Calculated properties

At the GGA-PBEsol level, the neutral O vacancy (site 2 of 2) in Ag3In2BiO6 [C2/m] (36-atom cell, chemical potentials of the pure elements) shows a formation energy E_f of 3.27 eV.
According to r²SCAN, the neutral Ca vacancy in Ca2NI [R-3m] (28 atoms/cell) has a net spin magnetisation per cell of 2 μ_B and a maximum spin magnetic moment on a single atom of 0.416 μ_B.
According to GGA-PBE, a LaCo2Ge2(101) slab [I4/mmm] (3.8-Å-thick slab) has a work function φ of 4.21 eV.
According to MACE-MPA-0 (machine-learned potential), a 2H-ScCuO2(11-20) slab [P63/mmc] (8.0-Å-thick slab) has a surface energy of 1.06 J m⁻².
At the optB86b-vdW level, a face-centered cubic Ir(001) slab (7.7-Å-thick slab) shows a work function φ of 5.80 eV. In experiments on the (001) surface of Ir (Fm-3m), the work function is 5.67 eV (fcc, single crystal, (001) face).
According to PBE0@PBE, a scheelite ZrGeO4(001) slab (5.3-Å-thick slab) has a theoretical energy band gap of 6.36 eV.
At the WC level, Zr2SiGe [Pmmm] shows an electronic density of states near the Fermi level (within about 0.4 eV) of 0.496 states/eV per atom.
According to r²SCAN, a Ge dopant on an In site (site 3 of 3) in In3Al3AsSb5 [Pmm2] (sublattice concentration 1/6) has an a-axis lattice constant of 4.400 Å, a length of lattice vector b of 4.491 Å, a c-axis length of 18.68 Å, an average distance from the dopant site to its 4 nearest neighbors of 2.649 Å and a relative change in mean atomic volume of -0.708 %.
At the GGA-PBEsol level, a Li dopant on a Cu site in CuZnAl4 [I422] (sublattice concentration 1/4) shows an electronic density of states near the Fermi level (within about 0.4 eV) of 0.279 states/eV per atom.
According to MACE-MPA-0 (machine-learned potential), CsRbH4P2O8 [Pm] (remark: doubtful: the cell and its end members may not have kept one structure) has a mixing energy relative to CsH2PO4 and RbH2PO4 in the P21/m structure of 1.704 meV/atom.
At the r²SCAN level, a TiTaCN(11-20) slab [R3m] (6.1-Å-thick slab) shows an electronic density of states near the Fermi level (within about 0.2 eV) of 0.390 states/eV per atom.
According to RPBE, RbCdCl3 [Pm-3m] has an electron effective mass of 0.26 m0.